Simulation summary

Within r²SCAN+rVV10, a C atom (bonded to H and 2 C; one of 2 alike) of intact adsorbed Pt(MeCp)Me3 on Si(100)-p(2×2) (clean, buckled dimers) (surface coverage 0.85 nm⁻²) (remark: partly dissociated, with a bond stretched by over 18%; at best metastable, as a reacted form is lower) is found to have a bonded C–H distance of 1.08 Å, a minimum bond distance r_min(C–C) of 1.37 Å, a longest C–C bond length of 1.47 Å and a height relative to the topmost heavy atom of the surface before adsorption of 2.1 Å. A C atom (in C2H6O2Si; bonded to 3 H and O; one of 2 alike) of the adsorbed product of the step O-Si(nPr)(OMe)2* + H → O-Si(OMe)2* + C3H8 (earlier: Si(nPr)(OMe)3 binds at O-H and loses OMe as MeOH) on α-cristobalite SiO2(101) with 4.9 single silanols per nm² (coverage 0.61 per nm²) was studied in r²SCAN+rVV10 (remark: the product may have lower forms), where its bonded C–H distance equals 1.09 Å, its bonded C–O distance equals 1.44 Å and its height relative to the topmost heavy atom of the surface before adsorption equals 1.7 Å. A C atom (bonded to 3 H and Si; C-Si 1.86 Å; one of 5 alike) of intact adsorbed SiMe3(NHSiMe3) on pristine am-InGaZnO4 surface (surface coverage 0.86 nm⁻²) was studied in r²SCAN+rVV10 (remark: one small patch, and a learned potential made the glass; a bond of the surface opens), where its bonded C–H distance equals 1.09 Å and its height relative to the topmost heavy atom of the surface before adsorption equals 0.8 Å. A C atom (bonded to H, O and 2 C) of intact adsorbed iPrOH on a-Al2O3 (7.2 F/nm²) (surface coverage 0.90 nm⁻²) was studied in r²SCAN+rVV10 (remark: one small patch, and a learned potential made the glass; the surface is metastable, as it has a lower form), where its bonded C–H distance equals 1.09 Å, its bonded C–O distance equals 1.49 Å, its internuclear distance of the carbon-carbon bond equals 1.51 Å and its height relative to the topmost heavy atom of the surface before adsorption equals 0.9 Å. A C atom (in C6H5S; bonded to H and 2 C, and to O of the surface) of reacted PhSH (split into C6H5S (on O and Ru) and H (on Ru)) on Ru(0001)-p(2×2)-O (θ = 1/4, hcp sites) (surface coverage 0.99 nm⁻²) was studied in r²SCAN+rVV10 (remark: other products may be lower), where its bonded C–H distance equals 1.11 Å, its minimum bond distance r_min(C–C) equals 1.52 Å, its longest C–C bond length equals 1.54 Å, its length of the C-O bond to the substrate equals 1.39 Å and its height relative to the topmost heavy atom of the surface before adsorption equals 1.4 Å. A C atom (bonded to 3 H and C) of intact adsorbed BuSH on hydroxylated monoclinic HfO2(-111), with 2.3 terminal OH and 2.3 bridging OH per nm² (coverage 0.76 per nm²) was studied in r²SCAN+rVV10, where its bonded C–H distance equals 1.09 Å, its internuclear distance of the carbon-carbon bond equals 1.52 Å and its height relative to the topmost heavy atom of the surface before adsorption equals 2.1 Å.